DFT results

r²SCAN+rVV10 predicts that tetrakis(dimethylamido)hafnium adsorbed on amorphous InGaZnO4 with 6.9 OH/nm² (1.16 nm² surface unit cell) (remark: a lower, reacted state exists; one patch of a glass that a learned potential made; the slab has a lower form) has a closest Hf···O contact, Hf of the molecule to O of the surface of 2.17 Å, a closest N···Ga contact, N of the molecule to Ga of the surface of 2.00 Å, a closest N···H contact, N of the molecule to H of the surface of 1.59 Å, a maximum Hf-N bond elongation upon adsorption of 10 % and a net Bader charge on the adsorbed molecule of 0.21 e.
HSE06-D3(BJ)//r²SCAN+rVV10 predicts that the reaction MoOF3* + H2 → MoHF3(OH)* on methyl-functionalized amorphous SiO2 representing SiOCH (Si-CH3 density 2.8 nm⁻², OH density 1.4 nm⁻²) after the surface reaction O-H* + MoOF4 → O-MoOF3* + HF (1.45 nm² surface unit cell) (remark: not checked against measurements; one patch of a glass that a learned potential made; the adsorbed and transition states count from slightly different forms of the surface; the reference surface relaxed to a lower form; the slab may have a lower form) has an E_TS − E_IS, with the adsorbed state as initial state (IS) of 2.25 eV.